Computed values

crystal; symmetry; case; functional; remark; surface energy γ [J/m^2]
Hf2Co2Au; P4/mbm; (1 0 0) surface plane, 6.9 Å film; DFT (PBEsol); -; 2.22
GdF3; Pnma; (1 0 0) surface plane, 9.8 Å film; SevenNet-l3i5 (machine-learned potential); -; 0.87
V2Pt3; I4/mmm; (1 1 0) surface plane, 5.7 Å film; DFT (PBEsol); -; 2.81
Li2TiN2; P-3m1; (11-20) surface plane, 7.6 Å film; PET-OMat-S (machine-learned potential); -; 1.61
HfZrN; P3m1; (11-20) surface, 11.3 Å film; r2SCAN+SOC; doubtful: it includes the strain energy of another functional's geometry; 2.20
ScHfIr2; P4/mmm; (1 1 0) surface plane, 8.8 Å film; TM; doubtful: it includes the strain energy of another functional's geometry; 2.25
PtPd2Cu; Cmcm; (0 0 1) surface plane, 7.6 Å film; HSE12s; doubtful: it includes the strain energy of another functional's geometry; 1.53
Sn2NiF6; P-3; (10-10) surface plane, 20.3 Å film; PBEsol+U; doubtful: it includes the strain energy of another functional's geometry; 0.39